formula  symmetry  system  method  remark  result  experiment
orthorhombic Pt3Zn3Sn2  Pmm2  -  r2SCAN meta-GGA  -  lattice parameter along the a axis 4.808 Å; unit cell dimension b 5.979 Å; c-axis length 4.644 Å  -
orthorhombic ordered Hf0.5Ti0.5Ge  Amm2  -  DFT (PBE)  -  lattice parameter along the a axis 7.534 Å; unit cell dimension b 3.842 Å; c-axis length 4.874 Å; mass per unit volume 8.747 g/cm^3; nearest-neighbor distance averaged over all atoms 2.662 Å; minimum distance between any two atoms 2.631 Å  -
monoclinic Nb2CN  Pm  W-for-Nb substitution (site 5 of 8), sublattice concentration 1/16  r2SCAN meta-GGA  doubtful: the cells may differ in a second way, such as a distortion that only some of them made, so their differences needn't come from the stated change  lattice parameter along the a axis 6.311 Å; unit cell dimension b 3.135 Å; c-axis length 8.898 Å; mean dopant-site bond length (CN = 6) 2.217 Å  -
orthorhombic ordered Ba0.5Sr0.5TiO3  Amm2  N-for-O substitution (site 1 of 4), sublattice concentration 1/18  DFT (PBEsol)  -  lattice parameter along the a axis 3.915 Å; unit cell dimension b 7.891 Å; c-axis length 8.053 Å; mean dopant-site bond length (CN = 2) 1.987 Å; lattice volume change on a per-atom basis 1.013 %  -
monoclinic InGaAlAs3  Pm  Pb-for-Al substitution (site 1 of 2), sublattice concentration 1/4  r2SCAN meta-GGA  -  lattice parameter along the a axis 7.212 Å; unit cell dimension b 4.171 Å; c-axis length 10.16 Å; mean dopant-site bond length (CN = 4) 2.762 Å; lattice volume change on a per-atom basis 3.705 %  -
Al  -  -  DFT (PBEsol)  -  lattice parameter along the a axis 4.013 Å; mass per unit volume 2.774 g/cm^3; nearest-neighbor distance averaged over all atoms 2.837 Å; minimum distance between any two atoms 2.837 Å  a = 4.05 Å, density = 2.7 g/cm³ (cubic, 293 K)
monoclinic CaMn2Si4O12  C2  -  r2SCAN meta-GGA  -  lattice parameter along the a axis 9.492 Å; unit cell dimension b 8.637 Å; c-axis length 5.353 Å  -
monoclinic Sc2In3AlN6  Pm  -  r2SCAN meta-GGA  -  lattice parameter along the a axis 5.519 Å; unit cell dimension b 3.208 Å; c-axis length 7.849 Å  -
orthorhombic Nb4CN3  Cmmm  B-for-N substitution (site 2 of 2), 8.33% B-doped  DFT (PBEsol)  -  lattice parameter along the a axis 6.234 Å; unit cell dimension b 8.842 Å; c-axis length 3.120 Å; mean dopant-site bond length (CN = 6) 2.220 Å; lattice volume change on a per-atom basis 0.916 %  -
CdZnO2  P3m1  Mn substituting for Zn (site 2 of 3), 1 in 9  DFT (PBE)  -  lattice parameter along the a axis 3.429 Å; c-axis length 17.19 Å; mean dopant-site bond length (CN = 4) 2.057 Å; lattice volume change on a per-atom basis 0.378 %  -
orthorhombic ordered Hf0.25Zr0.25Ti0.5Si2  C222  -  DFT (PBEsol)  -  lattice parameter along the a axis 4.908 Å; unit cell dimension b 8.713 Å; c-axis length 8.397 Å  -
rhombohedral GaAlO3  R32  -  DFT (PBE)  -  lattice parameter along the a axis 4.941 Å; c-axis length 13.37 Å; mass per unit volume 5.101 g/cm^3; nearest-neighbor distance averaged over all atoms 1.914 Å; average distance from Ga to its 6 nearest neighbors 2.023 Å  -
SrHfCu10  P6/mmm  -  r2SCAN meta-GGA  -  lattice parameter along the a axis 4.963 Å; c-axis length 8.136 Å  -
LaSi2TaO8  I-4m2  -  DFT (PBE)  -  lattice parameter along the a axis 6.932 Å; c-axis length 6.031 Å; mass per unit volume 5.776 g/cm^3; nearest-neighbor distance averaged over all atoms 1.755 Å; minimum distance between any two atoms 1.642 Å  -
ilmenite-type MgSnO3  -  Na-for-Mg substitution, sublattice concentration 1/8  DFT (PBEsol)  -  lattice parameter along the a axis 5.306 Å; c-axis length 14.19 Å; mean dopant-site bond length (CN = 6) 2.288 Å; lattice volume change on a per-atom basis 1.696 %  -
monoclinic ordered W0.25Mo0.75S0.25Te1.75  Pm  As-for-S substitution, sublattice concentration 1/4  PBE+D3(BJ)  -  lattice parameter along the a axis 6.303 Å; unit cell dimension b 3.418 Å; c-axis length 13.26 Å; mean dopant-site bond length (CN = 3) 2.542 Å; lattice volume change on a per-atom basis -0.414 %  -